With HSE06 hybrid DFT, we obtain for monoclinic MgCu₂SiSTe₃ (space group Cm) an energy of formation of -0.50 eV per atom.